DFT results

Within WC, a neutral Al-on-Ru antisite defect (Al_Ru) in B2 RuAl (periodic cell with 32 atoms) is found to have a density of states within about 0.4 eV of the Fermi level of 0.636 states/eV per atom.